1. Zr₃NiAu₂Al₃ (space group P6̄2m, hexagonal): r2SCAN interband ε_2 averaged over 800–2500 nm 42
2. RbLu(NH₂)₄ (space group C2/c, monoclinic): r2SCAN nearest-neighbour bond length d(N–H) 1.02 Å, nearest-neighbour bond length d(Lu–N) 2.30 Å, nearest-neighbour bond length d(Rb–N) 3.03 Å
3. MoNiB₂ (space group Pnma, orthorhombic): r2SCAN ΔE_f -0.39 eV/atom
4. KYS₂ (space group R3̄m, rhombohedral): r²SCAN+rVV10 compression modulus 49 GPa
5. VSb₂O₅ (space group Pnma, orthorhombic): r²SCAN+U elastic tensor component C11 108 GPa, elastic tensor component C12 -11.0 GPa, elastic tensor component C13 23.8 GPa, elastic tensor component C22 94.9 GPa, elastic tensor component C23 5.4 GPa, elastic tensor component C33 29.3 GPa
6. BiZrIrO₆ (space group P3̄1c, trigonal): r2SCAN compression modulus 139 GPa
7. Bi6FeP2O14F2 (space group C2/c): r²SCAN+U shifted to the HSE06 gap n(0) 2.08, high-frequency dielectric constant ε_∞ 4.32, refractive index at a wavelength of 589 nm 2.15, zero-frequency electronic birefringence Δn(0) 0.076, birefringence at 589 nm 0.086, absorption threshold for vertical transitions at α = 1 μm⁻¹ 3.91 eV
8. NiAl2Se4 (space group R-3m): r²SCAN+rVV10 compression modulus 39 GPa
9. La2Pt4AgGa3 (space group P-4m2): r2SCAN Fermi-level density of states 0.39 per eV per atom
10. Ta5S8 (space group P63/mmc): r2SCAN Fermi-level density of states 0.35 per eV per atom
11. Rb2SrPaS4 (space group P2/m): r²SCAN+rVV10 4p orbital population per Rb atom (occupied states) 6.0, rubidium 4p band centre (filled states only, valence band top at zero) -12.07 eV, 6d orbital population per Pa atom (occupied states) 2.3, 5f orbital population per Pa atom (occupied states) 1.8, protactinium 5f band centre (filled states only, valence band top at zero) -1.24 eV, 3p orbital population per S atom (occupied states) 4.9
12. C₅H₆N₂S (space group C2/c, monoclinic): r²SCAN+rVV10 electron DOS mass m_de 12 m₀, effective density of states in the conduction band at 300 K 1e+21 per cm³, energy separation to the next conduction band 0.00 eV, m_h* 8.1 m₀, effective hole mass for density of states calculations 11 m₀, effective density of states at the valence band edge at 300 K 9.3e+20 per cm³